At the PBEsol on HSE06 geometries level, In on Ga's site next to Mn on Ga's site in wurtzite GaN (P63mc) (charge +1, spin 3/2, about C1 symmetry, nucleus: Ga with 4 N at 1.93 to 1.97 Å, 3.21 Å from the atom with the most spin) (remark: the isotropic part lacks core polarization) shows a ⁶⁹Ga isotropic hyperfine coupling of 28.9 MHz and a ⁶⁹Ga anisotropic hyperfine parameter b (A∥ = a + 2b) of 2.01 MHz.